crystal, space group, method, result
AsP14S2, "Pc, monoclinic", r2SCAN+rVV10, barrier to sliding 1.06 meV/Å²
Bi4O7, P-1, r2SCAN+rVV10, formation energy -1.26 eV/atom